Computed values

Q: What does HSE12 give for the Mn-Pd compound MnPd8 (I4/mmm) (biaxially strained by -0.5% in the (110) plane)?
A: The total magnetic moment per atom is 0.81 μB per atom.

Task: estimate the DFT (PBEsol) result for Ir4CoAl5 (P4/mmm) (+2.4% biaxial strain in the (001) plane, other dimensions held).
Answer: total magnetic moment per atom 0.04 μB per atom

Q: What does DFT (LDA) give for TiV2NbO8 (P2/m) (at 5 GPa)?
A: The total magnetic moment per atom is 0.21 μB per atom.

Q: What does PBEsol+SOC give for rubidium silver ruthenium chloride (RbAgRuCl6) (P312)?
A: The total magnetic moment per atom is 0.22 μB per atom.